Simulation summary

SrLa2Fe2O7 [I4mm, no. 107]; r²SCAN+U; ρ_calc: 6.29 g/cm³; ΔE vs. competing phases: 31 meV atom⁻¹